We ran PW91 on a neutral Ca vacancy (6-fold site) in LiCa4GaAs4 [Cm] (30-atom cell, from the pure elements) (remark: doubtful: it includes the strain energy of another functional's geometry) and found that its formation energy is 4.27 eV.
When a neutral Si vacancy (site 2 of 2) in SnSi3O8 [C2/m] (48-atom cell) is calculated with DFT (PBEsol) (remark: doubtful: the moment doesn't fit the electron count, so bands are partly filled on this k-mesh), the total spin moment ms of the cell is 3.611 μB and the largest single-site spin moment (m_max) is 0.314 μB.